Calculated properties

| compound | space group | case | theory | strain enthalpy (at 15% tensile strain) [meV/atom] | strain enthalpy (at 17.5% tensile strain) [meV/atom] |
|---|---|---|---|---|---|
| indium phosphide (InP) | No. 216 | relaxed [100] tensile loading at a fixed hydrostatic pressure of 8 GPa, with the pressurized crystal as the stress and strain reference | r2SCAN meta-GGA | 113.0 | 156.9 |